Calculated properties

Within RPBE, a normal Hf-O bond in the near-interface region of HfO$_2$ on GaAs(110) (1.8 Å into the amorphous HfO2 from interface 1, the upper (110) face of GaAs against HfO2, total charge 0, reaction: Hf-O + H2 → Hf-H + H-O) (remark: one path at one site in one model; not checked against measurements) is found to have an energy of the transition state relative to the neutral site alone and H2 in the gas of 1.94 eV.
Within HSE06, a regular Si-O bond near the interface of HfO2/SiO2 on Si0.75Ge0.25(001) strained to Si (1.7 Å into the amorphous SiO2 from interface 1, the upper (001) face of Si0.75Ge0.25 against SiO2, total charge 0, reaction: among the atoms of Si-O + H2, a step that breaks Hf-H and H-H and forms O-H and Si-H) (remark: one path at one site in one model; a more direct path may be much lower; not checked against measurements) is found to have an energy of the transition state relative to the neutral site alone and H2 in the gas of 2.71 eV.
an O vacancy near the interface of amorphous La2O3 on amorphous HfO2 (0.5 Å into the amorphous HfO2 from interface 1, total charge 0, reaction: the O vacancy + H2 → 2 H on its cations) was studied in HSE06 (remark: one path at one site in one model; may include a change elsewhere in the stack; a lower spin state wasn't relaxed; not checked against measurements), where its energy of the transition state relative to the neutral site alone and H2 in the gas equals 1.80 eV.